DFT results

Crystal; Case; Theory; Remark; Molecular E_ads, negative for exothermic adsorption [eV]
pristine TiN(100); trimethoxy(propyl)silane adsorbed, 1.16 nm² surface unit cell; optB88-vdW//r2SCAN+rVV10; "not checked against measurements; crowded by its periodic images"; -2.13
amorphous SiO2 with 4.1 OH per nm²; "pentakis(dimethylamido)tantalum adsorbed on a full inhibitor layer of acetic acid (bound by AcOH + OH* → C2H3O2* + H2O; 3.4 per nm²), 1.45 nm² cell"; HSE06-D3(BJ)//r2SCAN+rVV10; "not checked against measurements; one patch of a glass that a learned potential made; the slab has a lower form"; -0.70
Si(100)-(2×1):H with one H per dimer atom; methylsilane adsorbed, 1.18 nm² surface unit cell; optB88-vdW//r2SCAN+rVV10; not checked against measurements; -0.33
amorphous Si3N4 with 4.3×10¹⁴ cm⁻² NH2 and 4.3×10¹⁴ cm⁻² NH; "dicarbonyl(cyclopentadienyl)(ethyl)ruthenium adsorbed on a full inhibitor layer of acetylacetone (enol) (bound by Hacac + NH2* → C5H7O2* + NH3; 3.4 per nm²), less one molecule per cell,, 1.16 nm² surface unit cell"; HSE06-D3(BJ)//r2SCAN+rVV10; "not checked against measurements; one patch of a glass that a learned potential made; the slab has a lower form"; -0.79
clean tungsten (110) surface; benzenethiol adsorbed, 1.13 nm² surface unit cell; RPBE//r2SCAN+rVV10; not checked against measurements; -1.35
clean ruthenium (0001) surface; "HfCl4 adsorbed on a full inhibitor layer of C6H6 (bound by C6H6 → C6H6*; 2.5 per nm²), 1.57 nm² surface unit cell"; rev-vdW-DF2//r2SCAN+rVV10; not checked against measurements; -0.44
non-crystalline Al2O3 with 7.2 surface OH groups per square nanometer; "MoCl5 adsorbed on a full inhibitor layer of acetylacetone (enol) (bound by Hacac + OH* → C5H7O2* + H2O; 3.6 per nm²), less one molecule per cell,, 1.11 nm² surface unit cell"; rev-vdW-DF2//r2SCAN+rVV10; "not checked against measurements; a better pose may have been missed; one patch of a glass that a learned potential made; the adsorbed precursor has a lower state, perhaps behind a barrier; the slab has a lower form"; -0.62
amorphous Si2N2O with 1.7 NH2, 3.4 OH and 3.4 NH per nm²; tetrakis(ethylmethylamido)hafnium adsorbed, 1.18 nm² cell; ωB97M-V//r2SCAN+rVV10; "not checked against measurements; crowded by its periodic images; one patch of a glass that a learned potential made; the slab has a lower form"; -1.41
clean molybdenum (110) surface; "bis(ethylbenzene)molybdenum adsorbed on a full inhibitor layer of acetic acid (bound by AcOH → C2H3O* + O* + ½ H2; 3.9 per nm²), 1.54 nm² surface unit cell"; rev-vdW-DF2//r2SCAN+rVV10; "not checked against measurements; its electronic state is in doubt"; -1.10
amorphous HfO2 with 6.7 OH per nm²; "bis(cyclopentadienyl)dimethylhafnium adsorbed on a full inhibitor layer of trimethoxy(propyl)silane (bound by Si(nPr)(OMe)3 + H* → SiC5H13O2* + CH4O; 2.5 per nm²), 1.19 nm² cell"; ωB97M-V//r2SCAN+rVV10; "not checked against measurements; one patch of a glass that a learned potential made"; -0.79
clean copper (111) surface; "tricarbonyl(trimethylenemethane)ruthenium adsorbed on a full inhibitor layer of hexafluoroacetylacetone (enol) (bound by Hhfac → C5HO2F6* + ½ H2; 2.7 per nm²), less one molecule per cell,, 1.48 nm² surface unit cell"; optB88-vdW//r2SCAN+rVV10; "not checked against measurements; the inhibitors move aside, over an unknown barrier"; -0.71